DFT results

According to HISS, interstitial H near the SiO₂/Si₀.₅Ge₀.₅(001) interface, with the Si₀.₅Ge₀.₅ strained to Si (z = 0.6 Å into a-SiO₂ (z = 0 at interface 1), nearest bonded atoms 2 Si at q = +1 and 1 Si at q = -1) (remark: one site in one model; shallow levels aren't counted; its rebonding leaves an atom further out short of a bond) has a thermodynamically stable charge state for EF at the Si₀.₅Ge₀.₅ valence band maximum of 1 e and an equilibrium charge state with EF at the conduction band edge of Si₀.₅Ge₀.₅ of -1 e.